Computed values

Formula & Symmetry & System & Method & Remark & Direct multiphonon electron capture cross-section at 300 K, charge state +2 [cm²] & Direct multiphonon electron capture cross-section at 150 K, charge state +2 [cm²] & Direct multiphonon electron capture cross-section at 450 K, charge state +2 [cm²] & Electron capture coefficient C$_n$ at 300 K by direct multiphonon capture, initial charge state +2 [cm³/s] & Activation energy of the electron capture cross-section near 300 K, charge state +2 [eV] \\
\hline
InGaZnO$_4$ (indium gallium zinc oxide) & #10 & vacancy–Sn defect pair (VO–SnIn), in the cation-ordered cell, at the In site with 6 O nearest neighbours (average bond 2.19 Å) and the O site with 3 In and 1 Zn nearest neighbours (average bond 2.12 Å), spin moment 1 μB for charge +2 and 0 μB for charge +1 & HSE06 + one-dimensional multiphonon theory & one charge is never the lowest (negative U); the pair isn't bound at some charges; from an extrapolated curve; near or past the s-wave limit, so it only shows fast capture; such values missed their lab check badly, and real capture can be far faster & 4.8e-12 & 9.4e-12 & 3.1e-12 & 0.00011 & -0.03 \\